Task: estimate the r²SCAN result for cotunnite HfO2 (Pnma) (-3% uniaxial strain along [010]).
Answer: E(ε) − E(0) 8.469 meV/atom and uniaxial tensile stress (negative in compression) -9.275 GPa

Task: estimate the PET-MAD-S 1.6 (machine-learned potential) result for WMo3 (Cmmm, no. 65).
Answer: formation energy per atom 0.0 eV/atom

Task: estimate the PET-OMAD-S (machine-learned potential) result for CuSiPS (R3m) (remark: without LO-TO splitting).
Answer: highest optical phonon frequency at Γ 553 cm⁻¹

Task: estimate the BEEF-vdW result for antiperovskite Mn3PtN (Pm-3m, no. 221) (fixed Mn3CuN cell).
Answer: magnetic moment 1.9 μ_B/atom

Q: What does HSE06 give for CrB-type CaSi (uniaxial [100] strain of -2%)?
A: The softest optical mode frequency at q = 0 (negative if unstable) is 150.7 cm⁻¹.

Task: estimate the r²SCAN+rVV10 result for CrAu5 (Cmmm, no. 65).
Answer: density of electronic states g(E) within roughly 0.4 eV on either side of the Fermi level 0.315 states/eV per atom and maximum site-projected spin moment 3.949 μ_B

Q: What does r²SCAN give for LaPdAuZn (R3m, no. 160)?
A: The density ρ is 9.838 g/cm3, the average nearest-neighbor distance ⟨d_NN⟩ is 2.777 Å, the a-axis lattice constant is 4.466 Å, the unit-cell edge length c is 14.88 Å and the ⟨d⟩ from the Au site to its 10 NNs is 2.943 Å.

Q: What does HSE06 give for CoPtH6 (R-3, no. 148)?
A: The formation energy per atom is 0.1 eV/atom.

Task: estimate the rVV10 result for W2SSe3 (P3m1, no. 156) (remark: doubtful: it relaxed to a cell whose proportions differ from the given one's by over 8%).
Answer: highest Γ-point phonon frequency of the simulation cell 392.1 cm⁻¹

Q: What does HSE06 give for InCuHfSe3 (Cmcm, no. 63)?
A: The m_e* is 0.40 m₀.

Q: What does r²SCAN give for ZrTi2Pt3Si3 (P3m1, no. 156) ((0001) plane strained biaxially by +2%)?
A: The static ε_r is 22.

Task: estimate the rMS-RPBEl result for PtNi2Pb (I-4m2, no. 119).
Answer: density of electronic states g(E) within roughly 0.2 eV on either side of the Fermi level 0.856 states/eV per atom and average v_F 3.400 10⁵ m/s

Task: estimate the PBEsol+DMFT result for HfRuNiSi2 (I-4m2, no. 119).
Answer: calculated E_g 0.0 eV

Q: What does optPBE-vdW give for NiPt2Rh (P4/mmm, no. 123)?
A: The average volume per atom is 14 Å3/atom.

Q: What does r²SCAN give for Ca2Au2AsP (C2/m, no. 12)?
A: The average volume per atom is 22 Å3/atom.

Task: estimate the rev-vdW-DF2 result for LaInSe3 (P21/m).
Answer: average volume per atom 30 Å3/atom

In experiments on unstrained BeO (P63mc), the band gap is 10.6 eV.
Q: What does r²SCAN0 give for beta-BeO ((110) plane strained biaxially by +4.5%)?
A: The calculated E_g is 9.5 eV.

Q: What does PET-OMAD-S (machine-learned potential) give for Ru4Al3In9 (P1, no. 1)?
A: The speed of sound (shear waves, polycrystal) is 2.682 km s⁻¹ and the Debye temperature from elastic constants is 323.9 K.

Task: estimate the HSE06 result for In2BAlAs4 (R3m, no. 160).
Answer: formation energy per atom -0.1 eV/atom

Q: What does PET-OMat-S (machine-learned potential) give for wolframite-type NiMoO4 (uniaxial [100] strain of +2.4%) (remark: not the ground state)?
A: The average volume per atom is 11 Å3/atom.

Q: What does PBEsol give for RbK2TlCl4 (P2/m, no. 10) (remark: without LO-TO splitting)?
A: The highest optical phonon frequency at Γ is 147 cm⁻¹.

Task: estimate the r²SCAN+rVV10 result for Ti3Fe3Ir3In2Ga (Imm2, no. 44).
Answer: formation energy per atom -0.4 eV/atom

Task: estimate the PET-MAD-S 1.6 (machine-learned potential) result for HfRu2Sb2 (I4/mmm, no. 139).
Answer: softest optical mode frequency at q = 0 (negative if unstable) 16.44 cm⁻¹

Q: What does HSE06 give for NaLuP2O6 (R3, no. 146)?
A: The calculated E_g^dir is 2.825 eV.

Task: estimate the PBEsol result for AuAgIn3Sn (Pmm2) (at 3 GPa) (remark: without LO-TO splitting).
Answer: highest optical phonon frequency at Γ 165 cm⁻¹

Q: What does PBEsol give for Cd2ZnSSe2 (Imm2)?
A: The softest optical mode frequency at q = 0 (negative if unstable) is 41.57 cm⁻¹.

Q: What does HSE06 give for InNbO3 (R3m, no. 160) (remark: without LO-TO splitting)?
A: The highest optical phonon frequency at Γ is 641 cm⁻¹.

Task: estimate the PET-OMat-S+D3(BJ) (machine-learned potential) result for MgZnO2 (R3m, no. 160).
Answer: average volume per atom 12 Å3/atom

Q: What does LDA give for TaRuNiCu (Pmmm, no. 47) ((001) plane strained biaxially by -2.4%)?
A: The calculated E_g is 0.0 eV.

Q: What does r²SCAN give for Zr2S (P63/mmc, no. 194)?
A: The ρ_ab (phonon-limited, 300 K) is 59.20 uOhm cm, the c-axis electron-phonon resistivity at 300 K is 39.60 uOhm cm, the EPC constant λ is 0.303 and the conduction-electron mean free path at 300 K is 5.507 nm.

Q: What does HSE06 give for Ga3Al2N3As2 (R3m, no. 160)?
A: The average volume per atom is 15 Å3/atom.

Q: What does HSE06 give for Nb5W (Cmmm, no. 65)?
A: The formation energy per atom is 0.0 eV/atom.